Cs₂CaMnF₆ [Fm3̄m], neutral Cs vacancy, 30-atom cell by DFT (LDA) → net spin moment of the cell 14 μB, largest spin moment on one atom 4.762 μB
cadmium indate [I4₁/amd], Te-on-Cd substitution, 1 in 4 by rev-vdW-DF2 (remark: doubtful) → net spin moment of the cell 0.109 μB, largest spin moment on one atom 0.041 μB
3R-silver indium oxide, Sb-on-Ag substitution, 1 in 7 by r²SCAN+D3(BJ)-ATM → net spin moment of the cell 2 μB
SrHgGeSe₄ [Ama2], P-on-Se substitution (site 1 of 3), 1 in 16 by DFT (r2SCAN) → net spin moment of the cell 1 μB, largest spin moment on one atom 0.399 μB
Na₂ScCrO₄ [P2/m], Co-on-Cr substitution, 1 in 4 by DFT-PBEsol → net spin moment of the cell 9 μB, largest spin moment on one atom 2.517 μB
ordered chalcopyrite zinc tin phosphide, Nb-on-Sn substitution, 1 in 8 by DFT-PBEsol → net spin moment of the cell 0.941 μB, largest spin moment on one atom 0.501 μB
chalcopyrite AIS [I4̄2d], Zr-on-In substitution, 25% Zr by DFT (r2SCAN) (remark: doubtful: the moment doesn't fit the electron count, so bands are partly filled on this k-mesh) → net spin moment of the cell 0.793 μB, largest spin moment on one atom 0.330 μB
Rb₂Mn₃O₄ [P1̄], Fe-on-Mn substitution (site 2 of 2), 1 in 12 by PBEsol+U (remark: not the ground state) → net spin moment of the cell 59 μB, largest spin moment on one atom 4.668 μB